First-principles data

Crystal & Symmetry & System & Method & Remark & Result \\
\hline
monoclinic HfO$_{2}$($\bar{1}$11) hydroxylated to 2.3 terminal OH/nm² and 2.3 bridging OH/nm², with 2.3 H$_{2}$O/nm² & - & reaction O-H* + TiCl4 → O-TiCl3* + HCl (first ligand exchange), simulation cell of area 1.31 nm² & r2SCAN+rVV10 & not checked against measurements; includes a rearrangement of the surface; other bonds change too & ΔE$_{ads}$ of the pre-reaction complex (negative when bound) -2.21 eV \\
reaction MoHCp(CO)3* → MoHCp(CO)2* + CO* on Mo(110) precovered with 9.1 CO per nm² & - & A = 1.75 nm² & optB88-vdW//rev-vdW-DF2 & the same calculation in rev-vdW-DF2 missed its lab check on clean surfaces' barriers; the saddle has no imaginary mode on a rigid slab & forward activation barrier from the adsorbed reactant 0.13 eV; coverage-induced shift of the transition-state energy from its clean-surface value, both relative to the gas phase 1.37 eV \\
1,3-CHD/Ir(100) & - & chd: 1,3-cyclohexadiene & detailed balance with unit sticking on RPBE//rev-vdW-DF2 & the same calculation in rev-vdW-DF2 missed its lab check on binding energies & log10(k$_{des}$/s⁻¹) at 200 °C 4.2; log10(k$_{des}$/s⁻¹) at 300 °C 6.7; log10(k$_{des}$/s⁻¹) at 400 °C 8.4 \\
cubic scandium(III) oxide & Ia$\bar{3}$, #206 & Ti$_\text{i}$ defect & r2SCAN with HSE06 band edges & a lower state may be missing; less sure for a partly filled d or f shell; an unsure finite-size correction; the host's gap may be too narrow & transition level (4+/3+) above E$_{v}$ 2.54 eV; transition level (4+/3+) below E$_{c}$ 3.15 eV; triple donor level (3+/2+) above E$_{v}$ 3.09 eV; triple donor level (3+/2+) below E$_{c}$ 2.61 eV \\
amorphous phase of InGaZnO$_{4}$ (3 K/ps quench) & - & mean spectrum of 8 random O atoms, undefected host, quenched structure no. 6, broadening width 1 eV, energies corrected to reproduce the experimental peak in ZnO & LAK with a full core hole on r2SCAN geometries & such values missed their lab check; a learned potential made the glass & oxygen K-edge XAS onset (0.25 Mb cross-section threshold) 531.99 eV; center of gravity of the O K-edge absorption from 528 to 548 eV 538.44 eV; energy of the absorption maximum in the single-peaked O K-edge spectrum 534.4 eV \\
amorphous In-Ga-Zn oxide (In:Ga:Zn = 5:1:3) & - & O atom (bonded to 3 Zn; to 1 In and 3 Zn without the defect; 2.00 Å from the defect) at interstitial H (charge -1; as a hydroxyl; nearest metals Zn at 2.4 Å, Zn at 2.5 Å, In at 2.7 Å, In at 3.0 Å and Zn at 3.1 Å) & r2SCAN & not checked against measurements; a learned potential made the glass; it may ionize in a larger cell; metals trap two of the electrons, and in HSE06 such forms are almost never as stable as charge +1; without the cell's charged background, about 0.2 eV higher per unit of positive charge; with the core hole its sign may differ & O 1s BE shift (initial state only) vs. mean O BE of the defect-free film -0.45 eV; ΔE$_{B}$(O 1s, initial state) with respect to the same site in the defect-free cell 0.11 eV \\
(0001)-oriented β-Si$_{3}$N$_{4}$ covered by OH and NH species at respective areal densities of 6.0 and 6.0 per nm² & - & etch step (*N)2Si(OH)2 + H2O(g) → (*N)Si(OH)3 + *NH (H2O breaking the Si-N back bond; once the site has reacted with 1 H2O; the site also has a dative bond to *NH2), in-plane cell area of 1.50 nm² & r2SCAN+rVV10 & the surface is metastable, as it has a lower form; so low a frequency is only rough & transition-state imaginary frequency ν‡ (lower limit) 169 cm^-1 \\
amorphous form of Ga$_{2}$O$_{3}$ & - & Ga atom (bonded to 6 O at 1.95 to 2.13 Å), defect-free, melt-quenched sample 8 & r2SCAN with semicore states & such values missed their lab check; a learned potential made the glass & ⁷¹Ga C_Q 16.5 MHz \\
3C-SiC & F-43m & B on C's site next to B on C's site, 3C polytype, charge -1, spin 1/2, about C2v symmetry, nucleus: Si with 3 C at 1.89 to 1.90 Å and 1 B at 1.92 Å, 1.92 Å from the atom with the most spin, mean of 4 alike & HSE06 & the isotropic part lacks core polarization & ²⁹Si isotropic hyperfine coupling constant 14.5 MHz; anisotropic ²⁹Si hyperfine constant b (A∥ = a + 2b) 0.43 MHz \\
2 H at a regular Si–Si bond near the interface of SiO$_{2}$ on Si$_{0.75}$Ge$_{0.25}$(001) held at the Si lattice constant by strain & - & in the Si$_{0.75}$Ge$_{0.25}$, 1.5 Å away from interface 1 & HSE06 & one site in one model; includes a wider rearrangement of the stack; its depth differs with its charge; not checked against measurements & E$_{pass}$ (vs. H$_{2}$ molecules, E$_{F}$ at Si$_{0.75}$Ge$_{0.25}$ midgap, exothermic if negative) 0.63 eV \\
bare Cu(100) & - & Si atom (in C6H16NSi; bonded to 2 H and N, and to 4 Cu of the surface) of reacted SiH3(NiPr2) (split into C6H16NSi (on Cu) and H (on Cu)), coverage 0.99 per nm² & RPBE ΔSCF on r2SCAN+rVV10 geometries & its lab check passed, but had no case like this; other products may be lower & Si 2p3/2 core-level binding energy relative to E$_{F}$ (calibrated against one experimental peak) 100.17 eV \\
bixbyite lanthanum(III) oxide & - & W$_\text{i}$ defect & r2SCAN & - & closest tungsten–oxygen distance, charge state 0 2.32 angstrom \\
α-aluminium oxide & - & Tc$_\text{Al}$ defect, charge 0, spin 1, about C1 symmetry, nucleus: O with 3 Al at 1.84 to 2.01 Å and 1 Tc at 2.05 Å, 2.05 Å from the atom with the most spin & HSE06 & - & isotropic ¹⁷O HFCC -1.49 MHz; ¹⁷O anisotropic HFCC A$_{aniso}$ (A∥ = A$_{iso}$ + 2A_aniso) -2.88 MHz; nuclear quadrupole coupling constant of ¹⁷O 2.58 MHz; quadrupolar asymmetry parameter η$_{Q}$ 0.42; local spin population from Voronoi analysis 0.033 electrons; p contribution to the site's PAW-sphere spin magnetisation 0.012 electrons \\
wurtzite Al$_{0.67}$Sc$_{0.33}$N(0001) sandwiched between short-circuited Ru(0001) electrodes & - & 8 cation planes thick, ordered alloy with zigzag chains of the rarer cation, hcp Ru strained to fit the film, abrupt single-domain model, with 1 N added for each outermost cation at its top interface, polarized away from the top interface & PBEsol on r2SCAN+rVV10 geometries & not checked against measurements & out-of-plane internal field E$_{int}$ in the film (positive if parallel to the polarization) -4.5 MV/cm \\
amorphous gallium-zinc oxide (2:1 Ga:Zn) & - & Ga atom (with a share of the trapped electrons; neighbours O at 1.91, 1.95 and 2.05 Å; nearest metal Zn at 2.39 Å; 2.9 Å from the defect) at interstitial H (charge -1; as a hydroxyl; nearest metals Ga at 2.4 Å, Ga at 2.6 Å, Ga at 2.9 Å, Zn at 3.0 Å and Ga at 3.1 Å) & r2SCAN & not checked against measurements; a learned potential made the glass; metals trap two of the electrons; without the cell's charged background, about 0.2 eV higher per unit of positive charge; with the core hole its sign may differ & Ga 1s BE shift (initial state only) vs. mean Ga BE of the defect-free film -0.12 eV; ΔE$_{B}$(Ga 1s, initial state) with respect to the same site in the defect-free cell -0.52 eV \\
amorphous indium-gallium oxide (2:1 In:Ga) & - & O atom (bonded to 2 In and 2 Ga; 3.62 Å from the defect) at interstitial H (charge -1; as a hydroxyl; nearest metals In at 2.4 Å, Ga at 2.4 Å, In at 2.6 Å, In at 2.6 Å and In at 3.1 Å) & HSE06 on r2SCAN geometries & such values missed their lab check; a learned potential made the glass; metals trap two of the electrons, and in HSE06 such forms are almost never as stable as charge +1; includes a lasting rearrangement of the glass & NQCC C_Q for ¹⁷O 3.32 MHz \\
amorphous As$_{2}$Se$_{3}$ network & - & reaction Se-Se + HF → Se-F + H-Se of one molecule with one Se-Se bond, one 2.35 Å Se–Se bond picked for a low transition state, attacked Se bonded to 1 Se and 1 As, leaving Se bonded to 1 Se and 1 As at 92° to the bond & PBE0-D3(BJ) on r2SCAN+rVV10 geometries & not checked against measurements; a learned potential made the glass & initial-state energy (molecule next to the bond) referenced to the free gas and the bare glass -0.36 eV \\
perovskite SrTiO$_{3}$ with 2 Sr replaced by Ba and 2 Ti by Hf in a supercell of 8 formula units & - & one quasi-random supercell, σ = 0, SG Cc, pseudocubic setting a ≤ b ≤ c, one domain, 0 K, clamped (constant strain) & LDA & the same calculation in r2SCAN+rVV10 missed its lab check; seems to include a switch that may be irreversible; the cell is polar, so this may be a frozen ferroelectric's response; omits the quantum motion that keeps real SrTiO3 non-polar & b-axis large-signal dielectric constant κ for a ±1 MV/cm field swing 144; polarization change ΔP along b under a field of 1 MV/cm applied in the stiffer sense 6.53 μC cm⁻²; stored energy density U under an electric field of 1 MV/cm in the less polarizable sense along b 2.95 J/cm³; b-axis polarisation at 1 MV/cm relative to zero field (softer sense) 18.77 μC cm⁻²; dielectric energy density at 1 MV/cm applied in the more easily polarised sense of the b axis 7.23 J/cm³ \\
α-cristobalite SiO2(101) with 4.9 single silanols per nm² & - & reaction Ni(CO)4 → Ni(CO)3* + CO (neutral ligand's displacement), 1.63 nm² cell & transition-state theory on HSE06-D3(BJ)//r2SCAN+rVV10 & not checked against measurements & base-10 logarithm of the rate constant (s⁻¹) at 300 °C, with the adsorbed state as the initial state 4.7; base-10 logarithm of the rate constant (s⁻¹) at 400 °C, with the adsorbed state as the initial state 6.0 \\
iron interstitial in amorphous Al$_{2}$O$_{3}$ & - & defect charge +2, energetically preferred site of each cell, arithmetic mean over cells & r2SCAN & this method missed its lab check; a learned potential made the glass & first-neighbour distance of the Fe atom 1.91 angstrom \\
rhombohedral barium titanium oxide & - & Rh$_\text{Ti}$ defect & DD-RSH-CAM & the carriers may be the host's own; a charge may not be stable; a further charge may be stable & lowest stable net charge -3 e \\
the transition state of the gas-phase silylation BBr3 + SiHCl3 → BBr2SiCl3 + HBr & - & singlet path & ωB97X-D3(BJ) & - & forming H–Br bond length 1.62 angstrom; Mayer bond order of the forming H-Br bond 0.48 \\
(La, Nb) co-doped monoclinic ZrO$_{2}$ (P21/c) with 6.25% La and 6.25% Nb on the cation sites & - & epitaxially strained to the (001) plane of the polar phase at 0% biaxial strain, in its own lowest-energy orientation, single Zr$_{28}$La$_{2}$Nb$_{2}$O$_{64}$ SQS & r2SCAN & not checked against measurements & relative energy with respect to the ferroelectric Pca2_1 film -23.7 meV per formula unit \\
bixbyite-phase In$_{2}$O$_{3}$(111) after hydroxylation, with 3.4 OH/nm² in bridging positions & - & surface In atom (bonded to 5 O, and to N of the adsorbate; 1.1 Å below the adsorbate-free surface's top heavy atom; one of 2 alike) beside the adsorbed product of the step O-H* + Sn(NMe2)4 → O-Sn(NMe2)3* + HNMe2, surface concentration Γ = 0.56 nm⁻² & r2SCAN+rVV10 & the product may have lower forms & min. In-O bond distance 2.13 angstrom; d$_{max}$(In–O) 2.40 angstrom; d(In–N_ads) 2.40 angstrom \\